Calculated properties

We ran SevenNet-0 (machine-learned potential) on a neutral F vacancy in PdAg2F6 (space group P-31m) (27-atom cell, from the pure elements) and found that its E$_{f}$ is 1.94 eV. When a two-dimensional structure of ReWTaS$_{6}$ (space group Cm) (2-layer stack) is calculated with HSE12s+SOC (remark: doubtful), the electron affinity χ is 4.48 eV. When SrBaGeAs$_{2}$ (space group P2$_{1}$) is calculated with mBEEF, the harmonic mean of the directional hole effective masses is 0.880 m_0 and the median photon energy hν for optical transitions is 3.439 eV. When a neutral Pt-on-As antisite in LaPtAs (space group P63/mmc) (36-atom cell) is calculated with MS1, the electronic density of states near the Fermi level (within about 0.4 eV) is 0.324 states/eV per atom. When La4PtCu3 (space group Pmm2) is calculated with DFT-PBEsol, the average volume per atom is 24.0 Å³/atom. When HgTl$_{2}$SiTe$_{4}$ (space group I$\bar{4}$2m) is calculated with DFT (LDA) (remark: doubtful: it includes the strain energy of another functional's geometry), the enthalpy of formation is -0.16 eV/atom. We ran HISS on an AgNi$_{2}$Co$_{3}$(11$\bar{2}$0) slab (space group P$\bar{6}$m2) (d$_{slab}$ = 5.1 Å) (remark: doubtful: it includes the strain energy of another functional's geometry) and found that its E$_{surf}$ is 1.15 J/m². When a neutral C vacancy (next to 6 V) in Ta3V2C5 (space group R-3m) (40-atom cell, from the pure elements) is calculated with DFT-HSE06 (remark: doubtful: it includes the strain energy of another functional's geometry), the E$_{f}$ is -0.78 eV.